{"formula": "Th2P2SeS", "sg": "P21/m", "case": "1 GPa", "xc": "DFT (r2SCAN)", "distance from P to its farthest first-shell neighbor [Å]": 3.215, "volume strain εV [%]": -1.041}
{"formula": "Nb3AsP2", "sg": "C2", "case": "under biaxial strain of +1.6% in the (001) plane", "xc": "DFT (r2SCAN)", "distance from P to its farthest first-shell neighbor [Å]": 2.624, "lattice strain Δd/d0 of the (001) planes [%]": -0.687}
{"formula": "Cd2Ti2P3Cl3", "sg": "C2/m", "case": "at 3 GPa", "xc": "PBE+D3(BJ)", "distance from P to its farthest first-shell neighbor [Å]": 2.643, "volume strain εV [%]": -6.586}
{"formula": "γ-P3N5", "sg": "Imm2", "case": "4 GPa", "xc": "DFT (PBEsol)", "distance from P to its farthest first-shell neighbor [Å]": 1.740, "volume strain εV [%]": -3.321}
{"formula": "CoAsP", "sg": "P21", "case": "-1.2% biaxial strain in the (001) plane", "xc": "DFT (PBE)", "distance from P to its farthest first-shell neighbor [Å]": 2.407}
{"formula": "In7P6As", "sg": "Imm2", "case": "under uniaxial strain of -1.5% in the [001] direction", "xc": "DFT (PBE)", "distance from P to its farthest first-shell neighbor [Å]": 2.583, "avg. transverse strain εT [%]": 0.527}
{"formula": "BiPO4", "sg": "Cmcm", "case": "12 GPa", "xc": "DFT (PBEsol)", "distance from P to its farthest first-shell neighbor [Å]": 1.538, "volume strain εV [%]": -9.525}
{"formula": "Al5GaP3Sb3", "sg": "Cm", "case": "under uniaxial strain of -2% in the [010] direction", "xc": "DFT (LDA)", "distance from P to its farthest first-shell neighbor [Å]": 2.458, "avg. transverse strain εT [%]": 0.524}
{"formula": "Ga4PAs2Sb", "sg": "Pm", "case": "under biaxial strain of -1% in the (100) plane", "xc": "DFT (PBEsol)", "distance from P to its farthest first-shell neighbor [Å]": 2.435, "lattice strain Δd/d0 of the (100) planes [%]": 0.494}
{"formula": "Au2SiP2", "sg": "Cmcm", "xc": "DFT (r2SCAN)", "distance from P to its farthest first-shell neighbor [Å]": 2.323}
{"formula": "AlGaIn2As3P", "sg": "Cm", "case": "under biaxial strain of -1.2% in the (001) plane", "xc": "DFT (PBEsol)", "distance from P to its farthest first-shell neighbor [Å]": 2.538, "lattice strain Δd/d0 of the (001) planes [%]": 1.039}
{"formula": "In4PAs2Sb", "sg": "Pm", "case": "-1.5% biaxial strain in the (001) plane", "xc": "DFT (PBEsol)", "distance from P to its farthest first-shell neighbor [Å]": 2.591, "lattice strain Δd/d0 of the (001) planes [%]": 0.963}
{"formula": "Mo4WAs4P", "sg": "Cm", "case": "under biaxial strain of +0.8% in the (001) plane", "xc": "DFT (PBEsol)", "distance from P to its farthest first-shell neighbor [Å]": 2.485, "lattice strain Δd/d0 of the (001) planes [%]": -0.594}
{"formula": "In5P4As", "sg": "Imm2", "case": "+3% uniaxial strain along [010]", "xc": "DFT (PBE)", "distance from P to its farthest first-shell neighbor [Å]": 2.610, "avg. transverse strain εT [%]": -0.800}
{"formula": "Mg2Zn2Si4P3N5", "sg": "P1", "case": "+1% uniaxial strain along [100]", "xc": "DFT (PBE)", "distance from P to its farthest first-shell neighbor [Å]": 2.408, "avg. transverse strain εT [%]": -0.262}
{"formula": "yavapaiite-type BaGeP2O8", "case": "under uniaxial strain of -2% in the [100] direction", "xc": "DFT (PBEsol)", "distance from P to its farthest first-shell neighbor [Å]": 1.565, "avg. transverse strain εT [%]": 0.274}
{"formula": "K2PO3F", "sg": "Pnma", "case": "under uniaxial strain of +1.2% in the [100] direction", "xc": "DFT (r2SCAN)", "distance from P to its farthest first-shell neighbor [Å]": 1.651, "avg. transverse strain εT [%]": -0.264}
{"formula": "AlB2P2As", "sg": "Imm2", "case": "-3% uniaxial strain along [010]", "xc": "DFT (PBEsol)", "distance from P to its farthest first-shell neighbor [Å]": 2.020, "avg. transverse strain εT [%]": 0.482}
{"formula": "In2Ga2P3Sb", "sg": "Amm2", "case": "+2% biaxial strain in the (010) plane", "xc": "DFT (PBEsol)", "distance from P to its farthest first-shell neighbor [Å]": 2.621, "lattice strain Δd/d0 of the (010) planes [%]": -1.192}
{"formula": "Mn2P2S3Se3", "sg": "Cm", "case": "-1.5% biaxial strain in the (001) plane", "xc": "rev-vdW-DF2", "distance from P to its farthest first-shell neighbor [Å]": 2.230, "lattice strain Δd/d0 of the (001) planes [%]": 0.709}
{"formula": "murashkoite (FeP)", "case": "under biaxial strain of +1% in the (010) plane", "xc": "DFT (PBEsol)", "distance from P to its farthest first-shell neighbor [Å]": 2.588, "lattice strain Δd/d0 of the (010) planes [%]": -0.933}
{"formula": "In2Al5AsSb4P2", "sg": "Cm", "case": "-0.5% uniaxial strain along [100]", "xc": "DFT (PBEsol)", "distance from P to its farthest first-shell neighbor [Å]": 2.583, "avg. transverse strain εT [%]": 0.164}
{"formula": "Ag3PS4", "sg": "Pmn21", "xc": "DFT (r2SCAN)", "distance from P to its farthest first-shell neighbor [Å]": 2.066}
{"formula": "Cs4PF", "sg": "Pmn21", "case": "under biaxial strain of +3% in the (001) plane", "xc": "DFT (PBEsol)", "distance from P to its farthest first-shell neighbor [Å]": 3.733, "lattice strain Δd/d0 of the (001) planes [%]": -2.034}
{"formula": "Ag3PO4", "sg": "C2/c", "case": "under biaxial strain of -2% in the (010) plane", "xc": "DFT (PBE)", "distance from P to its farthest first-shell neighbor [Å]": 1.565, "lattice strain Δd/d0 of the (010) planes [%]": 2.667}
{"formula": "sidorenkite (MnNa3CPO7)", "case": "under uniaxial strain of -2% in the [001] direction", "xc": "DFT (PBEsol)", "distance from P to its farthest first-shell neighbor [Å]": 1.562, "avg. transverse strain εT [%]": 0.817}
{"formula": "Ga4PAsSb2", "sg": "Cm", "case": "under biaxial strain of -2% in the (001) plane", "xc": "DFT (PBE)", "distance from P to its farthest first-shell neighbor [Å]": 2.444, "lattice strain Δd/d0 of the (001) planes [%]": 1.374}
{"formula": "Al3NP2", "sg": "C222", "xc": "DFT (PBEsol)", "distance from P to its farthest first-shell neighbor [Å]": 2.361}
{"formula": "NbTaAsP", "sg": "Imm2", "case": "under uniaxial strain of -3% in the [100] direction", "xc": "DFT (PBEsol)", "distance from P to its farthest first-shell neighbor [Å]": 2.533, "avg. transverse strain εT [%]": 0.990}
{"formula": "Ga2PAs", "sg": "Cm", "case": "+3.6% biaxial strain in the (010) plane", "xc": "DFT (PBEsol)", "distance from P to its farthest first-shell neighbor [Å]": 2.448, "lattice strain Δd/d0 of the (010) planes [%]": -1.511}
{"formula": "In5AlPSb5", "sg": "Cm", "case": "+1% uniaxial strain along [100]", "xc": "DFT (LDA)", "distance from P to its farthest first-shell neighbor [Å]": 2.623, "avg. transverse strain εT [%]": -0.340}
{"formula": "In5N2P3", "sg": "Cm", "case": "under biaxial strain of -2% in the (11-20) plane", "xc": "DFT (r2SCAN)", "distance from P to its farthest first-shell neighbor [Å]": 2.519, "lattice strain Δd/d0 of the (11-20) planes [%]": 1.709}